CaCoBN (P4/nmm) | r2SCAN meta-GGA | net magnetic moment μ 0.00 μ_B/atom
Cs₂LaNpSe₄ (P3̄m1) | r2SCAN+rVV10 | net magnetic moment μ 0.50 μ_B/atom
RhV₃S₆ (P1̄) | r2SCAN meta-GGA | net magnetic moment μ 0.00 μ_B/atom
V₂Si₂O₇ (Fd3̄m) | r2SCAN+U | net magnetic moment μ 0.36 μ_B/atom